Relaxed structures from a DFT study of the gas-phase oxidative addition MoI4 + N2H4 → Mo(NH2)2I4

They can include metastable forms and fragments. Learned potentials proposed many of the starting structures.

A free molecule (4 H, 4 I, 1 Mo and 2 N atoms, singlet), relaxed in ωB97X-D3(BJ):
11
pbc="F F F"
Mo -0.125 -0.322 -0.344
I -0.428 1.616 -2.163
I -0.64 -1.888 1.855
I -1.917 -1.605 -1.795
I 1.326 -2.509 -0.841
N 1.599 0.356 0.039
H 2.476 0.043 -0.356
H 1.686 1.227 0.551
N -1.101 0.811 0.821
H -1.363 0.611 1.778
H -1.513 1.66 0.454

The reactants' complex (4 H, 4 I, 1 Mo and 2 N atoms, triplet), relaxed in ωB97X-D3(BJ):
11
pbc="F F F"
Mo -0.353 -0.909 -0.907
I -1.568 -2.474 -2.567
I -1.033 1.308 -2.034
I 2.028 -1.783 -1.335
I -1.558 -1.735 1.217
N 0.068 1.431 1.343
H -0.456 1.997 0.678
H -0.638 0.906 1.857
N 0.757 0.445 0.539
H 1.281 -0.138 1.188
H 1.472 0.952 0.02
